Calculated properties

Formula; Space group; Functional; Result
LaPtAg; Cmcm; r²SCAN; "unscreened intraband plasma energy 3.97 eV; lowest of the three principal unscreened plasma energies 3.56 eV; lowest volume plasmon energy Ep 11.14 eV; absorptance averaged over the solar spectrum in the opaque limit 48 %; T_lum (film thickness 10 nm) 31 %; hyperbolic bandwidth 0.00 eV"
MgPtAuIn; No. 216; r²SCAN; "unscreened intraband plasma energy 8.00 eV; lowest volume plasmon energy Ep 11.40 eV; plasmonic figure of merit −ε′/ε″ at 633 nm 0.36; absorptance averaged over the solar spectrum in the opaque limit 24 %; T_lum (film thickness 10 nm) 21 %; average interband ε₂ between 800 and 2500 nm 22"
LaNiAsN; No. 129; r²SCAN; "unscreened intraband plasma energy 3.35 eV; lowest of the three principal unscreened plasma energies 2.15 eV; lowest volume plasmon energy Ep 13.97 eV; absorptance averaged over the solar spectrum in the opaque limit 62 %; T_lum (film thickness 10 nm) 48 %; hyperbolic bandwidth 0.00 eV"
CaInGa; No. 187; r²SCAN; "unscreened intraband plasma energy 1.85 eV; lowest of the three principal unscreened plasma energies 1.30 eV; lowest volume plasmon energy Ep 12.28 eV; absorptance averaged over the solar spectrum in the opaque limit 41 %; T_lum (film thickness 10 nm) 10 %; hyperbolic bandwidth 0.00 eV"
CaLaAg2; No. 225; r²SCAN; "unscreened intraband plasma energy 4.37 eV; lowest volume plasmon energy Ep 10.40 eV; plasmonic figure of merit −ε′/ε″ at 633 nm 0.02; absorptance averaged over the solar spectrum in the opaque limit 42 %; T_lum (film thickness 10 nm) 43 %; average interband ε₂ between 800 and 2500 nm 27"
NiZr2N2; No. 139; r²SCAN; "unscreened intraband plasma energy 4.79 eV; lowest of the three principal unscreened plasma energies 3.54 eV; lowest volume plasmon energy Ep 16.08 eV; absorptance averaged over the solar spectrum in the opaque limit 51 %; T_lum (film thickness 10 nm) 39 %; hyperbolic bandwidth 0.00 eV"
Zr3NiIr2Zn2In; No. 38; r²SCAN; "unscreened intraband plasma energy 3.18 eV; lowest of the three principal unscreened plasma energies 2.54 eV; lowest volume plasmon energy Ep 14.75 eV; absorptance averaged over the solar spectrum in the opaque limit 42 %; T_lum (film thickness 10 nm) 19 %; hyperbolic bandwidth 0.00 eV"
YRhH3; No. 63; r²SCAN; "unscreened intraband plasma energy 4.01 eV; lowest of the three principal unscreened plasma energies 0.62 eV; lowest volume plasmon energy Ep 10.79 eV; absorptance averaged over the solar spectrum in the opaque limit 49 %; T_lum (film thickness 10 nm) 36 %; hyperbolic bandwidth 1.76 eV"
SrAu3Ge; P4/nmm; r²SCAN; "unscreened intraband plasma energy 5.20 eV; lowest of the three principal unscreened plasma energies 4.91 eV; lowest volume plasmon energy Ep 11.54 eV; plasmonic figure of merit −ε′/ε″ at 633 nm 0.42; absorptance averaged over the solar spectrum in the opaque limit 38 %; T_lum (film thickness 10 nm) 30 %"
VRh8Ga2; No. 12; r²SCAN; "unscreened intraband plasma energy 2.94 eV; lowest of the three principal unscreened plasma energies 2.63 eV; lowest volume plasmon energy Ep 23.84 eV; plasmonic figure of merit −ε′/ε″ at 633 nm 0.42; absorptance averaged over the solar spectrum in the opaque limit 28 %; T_lum (film thickness 10 nm) 10 %"
Pd6In2B; No. 123; r²SCAN; "unscreened intraband plasma energy 3.76 eV; lowest of the three principal unscreened plasma energies 3.34 eV; plasmonic figure of merit −ε′/ε″ at 633 nm 0.59; absorptance averaged over the solar spectrum in the opaque limit 37 %; T_lum (film thickness 10 nm) 29 %; hyperbolic bandwidth 0.00 eV"
Ca2Ni3Ge; No. 194; r²SCAN; "unscreened intraband plasma energy 3.14 eV; lowest of the three principal unscreened plasma energies 2.18 eV; lowest volume plasmon energy Ep 13.46 eV; plasmonic figure of merit −ε′/ε″ at 633 nm 0.43; absorptance averaged over the solar spectrum in the opaque limit 41 %; T_lum (film thickness 10 nm) 34 %"
SrLaZn10; No. 47; r²SCAN; "unscreened intraband plasma energy 4.71 eV; lowest of the three principal unscreened plasma energies 3.94 eV; lowest volume plasmon energy Ep 11.64 eV; plasmonic figure of merit −ε′/ε″ at 633 nm 0.12; absorptance averaged over the solar spectrum in the opaque limit 35 %; T_lum (film thickness 10 nm) 15 %"
Sr4Pt2Al3; C2/m; r²SCAN; "unscreened intraband plasma energy 3.00 eV; lowest of the three principal unscreened plasma energies 2.33 eV; lowest volume plasmon energy Ep 8.58 eV; plasmonic figure of merit −ε′/ε″ at 633 nm 0.63; absorptance averaged over the solar spectrum in the opaque limit 41 %; T_lum (film thickness 10 nm) 43 %"
YAu2Ge; No. 63; r²SCAN; "unscreened intraband plasma energy 3.70 eV; lowest of the three principal unscreened plasma energies 2.90 eV; lowest volume plasmon energy Ep 12.99 eV; absorptance averaged over the solar spectrum in the opaque limit 46 %; T_lum (film thickness 10 nm) 17 %; hyperbolic bandwidth 0.00 eV"
Mg2Rh3Sb2; No. 160; r²SCAN; "unscreened intraband plasma energy 3.81 eV; lowest of the three principal unscreened plasma energies 2.62 eV; lowest volume plasmon energy Ep 18.24 eV; plasmonic figure of merit −ε′/ε″ at 633 nm 0.32; absorptance averaged over the solar spectrum in the opaque limit 47 %; T_lum (film thickness 10 nm) 39 %"
LaIn2Sn2; No. 63; r²SCAN; "unscreened intraband plasma energy 5.34 eV; lowest of the three principal unscreened plasma energies 4.58 eV; lowest volume plasmon energy Ep 12.59 eV; plasmonic figure of merit −ε′/ε″ at 633 nm 0.85; absorptance averaged over the solar spectrum in the opaque limit 24 %; T_lum (film thickness 10 nm) 18 %"
Ti3PdC; No. 63; r²SCAN; "unscreened intraband plasma energy 2.61 eV; lowest of the three principal unscreened plasma energies 1.71 eV; lowest volume plasmon energy Ep 14.00 eV; plasmonic figure of merit −ε′/ε″ at 633 nm 0.17; absorptance averaged over the solar spectrum in the opaque limit 43 %; T_lum (film thickness 10 nm) 30 %"
Ca2Pd5Zn12; No. 166; r²SCAN; "unscreened intraband plasma energy 4.57 eV; lowest of the three principal unscreened plasma energies 4.12 eV; lowest volume plasmon energy Ep 11.50 eV; plasmonic figure of merit −ε′/ε″ at 633 nm 1.2; absorptance averaged over the solar spectrum in the opaque limit 26 %; T_lum (film thickness 10 nm) 32 %"
BaMgAgAl2; Imm2; r²SCAN; "unscreened intraband plasma energy 4.29 eV; lowest of the three principal unscreened plasma energies 4.06 eV; lowest volume plasmon energy Ep 10.54 eV; plasmonic figure of merit −ε′/ε″ at 633 nm 0.06; absorptance averaged over the solar spectrum in the opaque limit 40 %; T_lum (film thickness 10 nm) 24 %"
Co3Ni; No. 166; r²SCAN; "unscreened intraband plasma energy 7.22 eV; lowest of the three principal unscreened plasma energies 6.66 eV; lowest volume plasmon energy Ep 12.00 eV; plasmonic figure of merit −ε′/ε″ at 633 nm 0.56; absorptance averaged over the solar spectrum in the opaque limit 28 %; T_lum (film thickness 10 nm) 21 %"
La4CoPt; No. 15; r²SCAN; "unscreened intraband plasma energy 1.95 eV; lowest of the three principal unscreened plasma energies 1.74 eV; lowest volume plasmon energy Ep 10.88 eV; absorptance averaged over the solar spectrum in the opaque limit 45 %; T_lum (film thickness 10 nm) 27 %; hyperbolic bandwidth 0.00 eV"
vanadium beryllide; No. 139; r²SCAN; "unscreened intraband plasma energy 3.98 eV; lowest of the three principal unscreened plasma energies 3.28 eV; lowest volume plasmon energy Ep 20.05 eV; absorptance averaged over the solar spectrum in the opaque limit 45 %; T_lum (film thickness 10 nm) 28 %; hyperbolic bandwidth 0.00 eV"
Fe2CoSn; F-43m; r²SCAN; "unscreened intraband plasma energy 6.17 eV; plasmonic figure of merit −ε′/ε″ at 633 nm 0.24; absorptance averaged over the solar spectrum in the opaque limit 39 %; T_lum (film thickness 10 nm) 28 %; average interband ε₂ between 800 and 2500 nm 15"